{"compound": "LaPdSb", "space_group": "#194", "method": "r2SCAN+rVV10", "density ρ [g/cm³]": 8.07, "formation energy with respect to competing phases [meV atom⁻¹]": -95, "cohesive energy [eV/atom]": 5.09, "density of states at the Fermi level [per eV per atom]": 0.18}
{"compound": "Tm2Ge(TeO6)(TeO3)2", "space_group": "#1", "system": "spin polarisation off", "method": "r2SCAN+rVV10", "density ρ [g/cm³]": 6.42}
{"compound": "CaZrMoO6", "space_group": "#18", "method": "DFT (PBE)", "density ρ [g/cm³]": 4.45, "formation energy with respect to competing phases [meV atom⁻¹]": 49, "cohesive energy [eV/atom]": 6.48}
{"compound": "ThGeO4", "space_group": "I41/amd", "method": "r2SCAN+rVV10", "density ρ [g/cm³]": 7.14, "formation energy with respect to competing phases [meV atom⁻¹]": 19, "cohesive energy [eV/atom]": 6.69, "measured": "density = 7.08 g/cm³ (zircon (β), directly measured density)"}
{"compound": "CaCoN", "space_group": "#131", "method": "r2SCAN meta-GGA", "density ρ [g/cm³]": 4.20, "formation energy with respect to competing phases [meV atom⁻¹]": -21, "cohesive energy [eV/atom]": 4.58}
{"compound": "antimony tritelluride", "space_group": "#129", "method": "r2SCAN+D4", "density ρ [g/cm³]": 6.77, "formation energy with respect to competing phases [meV atom⁻¹]": 180, "density of states at the Fermi level [per eV per atom]": 0.47, "measured": "Sb2Te3 (tetradymite, R-3m): density = 6.44 g/cm³"}
{"compound": "GdCo3B2", "space_group": "P6/mmm", "method": "r2SCAN meta-GGA", "density ρ [g/cm³]": 9.14, "cohesive energy [eV/atom]": 5.45}
{"compound": "Tl2Sn3Te10", "space_group": "#97", "method": "r2SCAN meta-GGA", "density ρ [g/cm³]": 6.41, "formation energy with respect to competing phases [meV atom⁻¹]": 32, "cohesive energy [eV/atom]": 2.61}
{"compound": "Cs2CoBr4", "space_group": "#62", "method": "r2SCAN+U+rVV10", "density ρ [g/cm³]": 4.15, "formation energy with respect to competing phases [meV atom⁻¹]": -7}
{"compound": "K3CoO4", "space_group": "I-42m", "method": "r2SCAN+U", "density ρ [g/cm³]": 2.77}
{"compound": "NaMn4O8", "space_group": "#216", "method": "r2SCAN meta-GGA", "density ρ [g/cm³]": 4.43, "cohesive energy [eV/atom]": 4.78, "density of states at the Fermi level [per eV per atom]": 0.24}
{"compound": "Li2Fe2O5", "space_group": "#12", "method": "r2SCAN+U", "density ρ [g/cm³]": 3.94, "formation energy with respect to competing phases [meV atom⁻¹]": 94}
{"compound": "Tl3CuF6", "space_group": "#12", "method": "r2SCAN meta-GGA", "density ρ [g/cm³]": 7.63, "formation energy with respect to competing phases [meV atom⁻¹]": 54, "cohesive energy [eV/atom]": 3.43}
{"compound": "MgMn2Ni4Al", "space_group": "#123", "method": "r2SCAN meta-GGA", "density ρ [g/cm³]": 6.59, "formation energy with respect to competing phases [meV atom⁻¹]": 36, "cohesive energy [eV/atom]": 4.13, "density of states at the Fermi level [per eV per atom]": 0.42}
{"compound": "SrCaSb", "space_group": "I4/mmm", "method": "r2SCAN+rVV10", "density ρ [g/cm³]": 4.05, "formation energy with respect to competing phases [meV atom⁻¹]": -45, "cohesive energy [eV/atom]": 3.44}
{"compound": "Mo3O5F", "space_group": "#31", "method": "DFT (PBE)", "density ρ [g/cm³]": 6.26, "formation energy with respect to competing phases [meV atom⁻¹]": 93, "cohesive energy [eV/atom]": 5.82, "density of states at the Fermi level [per eV per atom]": 0.37}
{"compound": "Li3Ho3Bi4", "space_group": "#220", "method": "DFT (PBE)", "density ρ [g/cm³]": 9.17, "formation energy with respect to competing phases [meV atom⁻¹]": 205}
{"compound": "Tb3Nb2B10", "space_group": "P6/mmm", "system": "no spin", "method": "DFT (PBE)", "density ρ [g/cm³]": 7.88, "density of states at the Fermi level [per eV per atom]": 0.17}
{"compound": "ordered PdTe0.5Se1.5", "space_group": "#1", "method": "r2SCAN meta-GGA", "density ρ [g/cm³]": 6.51, "formation energy with respect to competing phases [meV atom⁻¹]": 14, "cohesive energy [eV/atom]": 3.32}
{"compound": "LiLuTe2", "space_group": "#164", "method": "r2SCAN meta-GGA", "density ρ [g/cm³]": 6.54, "formation energy with respect to competing phases [meV atom⁻¹]": -39, "cohesive energy [eV/atom]": 4.07}
{"compound": "Mn3Ti2V3O12", "space_group": "#1", "method": "r2SCAN+rVV10", "density ρ [g/cm³]": 4.88, "formation energy with respect to competing phases [meV atom⁻¹]": 47, "cohesive energy [eV/atom]": 6.14}
{"compound": "MoIr2B2", "space_group": "#194", "method": "r2SCAN meta-GGA", "density ρ [g/cm³]": 14.32, "formation energy with respect to competing phases [meV atom⁻¹]": 261, "cohesive energy [eV/atom]": 6.58, "density of states at the Fermi level [per eV per atom]": 0.75}
{"compound": "lanthanum monoxide", "space_group": "#164", "method": "DFT (PBE)", "density ρ [g/cm³]": 5.39, "cohesive energy [eV/atom]": 6.44, "density of states at the Fermi level [per eV per atom]": 0.07}
{"compound": "Mn2FeTaO6", "space_group": "#146", "method": "r2SCAN+U", "density ρ [g/cm³]": 6.49}
{"compound": "Cu2FeI4", "space_group": "#121", "method": "r2SCAN+U", "density ρ [g/cm³]": 5.13, "formation energy with respect to competing phases [meV atom⁻¹]": 17}
{"compound": "MgVHO2", "space_group": "#123", "method": "r2SCAN meta-GGA", "density ρ [g/cm³]": 3.70, "formation energy with respect to competing phases [meV atom⁻¹]": 435, "cohesive energy [eV/atom]": 4.58}
{"compound": "Mn2Co4GaSi", "space_group": "#123", "method": "r2SCAN meta-GGA", "density ρ [g/cm³]": 8.27, "formation energy with respect to competing phases [meV atom⁻¹]": -7, "cohesive energy [eV/atom]": 4.48, "density of states at the Fermi level [per eV per atom]": 0.40}
{"compound": "Cs3Sb7", "space_group": "R3c", "method": "r2SCAN+rVV10", "density ρ [g/cm³]": 4.56, "formation energy with respect to competing phases [meV atom⁻¹]": 31, "cohesive energy [eV/atom]": 2.56}
{"compound": "aluminum oxide iodide", "space_group": "#59", "method": "rev-vdW-DF2", "density ρ [g/cm³]": 4.87, "formation energy with respect to competing phases [meV atom⁻¹]": 174}
{"compound": "barium silicide", "space_group": "#191", "method": "r2SCAN meta-GGA", "density ρ [g/cm³]": 4.25, "cohesive energy [eV/atom]": 4.18, "density of states at the Fermi level [per eV per atom]": 0.62, "measured": "BaSi2 (orthorhombic BaSi2 type, Pnma): density = 3.68 g/cm³"}
{"compound": "LiFeO2", "space_group": "P-4m2", "method": "r2SCAN+U", "density ρ [g/cm³]": 3.62, "formation energy with respect to competing phases [meV atom⁻¹]": 29, "measured": "LiFeO2 (cubic, Fm-3m): density = 4.368 g/cm³ (single crystal)"}
{"compound": "KMnGaF7", "space_group": "#74", "method": "r2SCAN+U", "density ρ [g/cm³]": 3.44}